| compound | case | method | remark | result |
|---|---|---|---|---|
| a-SiO2 (4.1 OH/nm²) | reaction O-H* + Ru(acac)3 → O-Ru(acac)2* + Hacac (Ru(acac)3 = tris(acetylacetonato)ruthenium) at a full inhibitor layer of bis(dimethylamino)dimethylsilane (bound by SiMe2(NMe2)2 + H* → SiC4H12N* + C2H7N; 2.1 per nm²), less one molecule per cell,, surface cell area 1.45 nm², p = 10 Pa | transition-state theory on r2SCAN+rVV10 | not checked against measurements; one patch of a glass that a learned potential made; the reference layer relaxed to a lower form; the slab has a lower form; with estimated vibrations | log10 of the net rate per site in s⁻¹ at 150 °C, ignoring competing reactions -7.3; log10 of the net rate per site in s⁻¹ at 250 °C, ignoring competing reactions -6.6 |
| amorphous Si3N4 surface with 4.3 F atoms and 4.3 NH groups per nm² | reaction F* + Hf(OtBu)4 → OtBu* + HfF(OtBu)3 (Hf(OtBu)4 = tetrakis(tert-butoxo)hafnium), surface cell area 1.16 nm², p = 10 Pa | transition-state theory on optB88-vdW//r2SCAN+rVV10 | r2SCAN+rVV10 missed its lab check on sticking probabilities; crowded by its periodic images; its edge-sharing tetrahedra may be unusually reactive; one patch of a glass that a learned potential made; the slab has a lower form; with estimated vibrations | log10 of the net rate per site in s⁻¹ at 150 °C, ignoring competing reactions -3.6; log10 of the net rate per site in s⁻¹ at 250 °C, ignoring competing reactions -2.9; log10 of the net rate per site in s⁻¹ at 350 °C, ignoring competing reactions -3.3; log10 of the net rate per site in s⁻¹ at 450 °C, ignoring competing reactions -3.6 |
| bare Cu(111) slab | reaction [C4H11O3Si]* + Ru(tmm)(CO)3 → [C4H11O3Si]Ru(tmm)(CO)2* + CO (Ru(tmm)(CO)3 = tricarbonyl(trimethylenemethane)ruthenium) at a full inhibitor layer of butyltrihydroxysilane (bound by Si(nBu)(OH)3 → SiC4H11O3* + ½ H2; 5.4 per nm²), surface cell area 1.48 nm², p = 10 Pa | transition-state theory on rev-vdW-DF2//r2SCAN+rVV10 | not checked against measurements; from a constrained structure, not a true saddle; the final products' energy is unknown; the reference layer relaxed to a lower form; with estimated vibrations | log10 of the net rate per site in s⁻¹ at 150 °C, ignoring competing reactions -74.7; log10 of the net rate per site in s⁻¹ at 250 °C, ignoring competing reactions -60.6; log10 of the net rate per site in s⁻¹ at 350 °C, ignoring competing reactions -51.1 |
| W(110), with half a layer of O in threefold hollows (2×1) | reaction Ru(EtCp)2 → Ru(EtCp)* + EtCp* (Ru(EtCp)2 = bis(ethylcyclopentadienyl)ruthenium), 1.13 nm² cell, gas at 10 Pa | transition-state theory on optB88-vdW//r2SCAN+rVV10 | r2SCAN+rVV10 missed its lab check on sticking probabilities; the saddle covers only part of the step; with estimated vibrations | log10 of the net rate per site in s⁻¹ at 150 °C, ignoring competing reactions -2.9; log10 of the net rate per site in s⁻¹ at 250 °C, ignoring competing reactions -2.5; log10 of the net rate per site in s⁻¹ at 350 °C, ignoring competing reactions -2.2; log10 of the net rate per site in s⁻¹ at 450 °C, ignoring competing reactions -2.4 |